When Sc-for-Hf substitution at the (100)-plane 180° ferroelectric domain wall in o-phase (Pca2_1) HfO₂ (unflipped tetragonal distortion, zero polar-layer shift across the wall, q = -1, defect at x = 0, y = 0, z = 0 of the nonpolar parent cell, areal density 1/(51 Å²) on the wall) is calculated with r2SCAN on r2SCAN+rVV10 geometries (remark: not checked against measurements; the fixed cell favours places midway through a step; uncorrected for its images' field, which can attract the wall), the binding energy to the wall (positive if they attract) is 0.010 eV.
When a vacancy of oxygen at the 180-degree domain wall on (100) in polar orthorhombic (Pca21) HfO₂ (with the tetragonal pattern reversed and the polar layers in register, charge +1, defect at (0.25, 0.75, 0.25) of the non-polar parent's cell, 3-fold O site, one defect per 51 Å² of wall) is calculated with r2SCAN on r2SCAN+rVV10 geometries (remark: not checked against measurements; the wall slides freely from some places; uncorrected for its images' field, which can attract the wall), the binding energy to the wall (positive if they attract) is 0.596 eV.
We ran HSE06 on r2SCAN+rVV10 geometries on Si-for-Zr substitution at the (100)-plane 180° ferroelectric domain wall in o-phase (Pca2_1) ZrO₂ (with the tetragonal pattern reversed and the polar layers in register, charge 0, defect at (0, 0, 0) of the non-polar parent's cell, one defect per 51 Å² of wall) (remark: not checked against measurements; the defect partly reverses its neighbours; the two domains differ here, though by symmetry they shouldn't; the wall slides freely from some places) and found that its binding energy to the wall (positive if they attract) is -0.065 eV.
When Sc_Al at the 180° (101̄0) domain wall in wurtzite AlN (zigzag IDB*, εxx = εyy = -2% with z along the polar axis, charge q = 0, 1 defect per 92 Å² of domain wall) is calculated with HSE06 on r2SCAN+rVV10 geometries (remark: not checked against measurements), the binding energy to the wall (positive if they attract) is 0.019 eV and the size of its energy difference between the two domains is 0.000 eV.